First-principles data

| compound | case | method | shortest interfacial O–Ru bond, adsorbate O to surface Ru [angstrom] | longest O-C bond length in the adsorbate [angstrom] | C-H bond length of the adsorbed species [angstrom] | O-H bond length of the adsorbed species [angstrom] |
|---|---|---|---|---|---|---|
| HCOOH* on O-precovered Ru(0001), 5.9 O nm⁻² | 1.02 nm² surface supercell | rev-vdW-DF2 | 2.16 | 1.31 | 1.10 | 1.01 |